Computed values

Within non-SCC DFTB (tight binding), silicon carbide [No. 187] is found to have an energy relative to the R3m phase of 1314 meV/atom.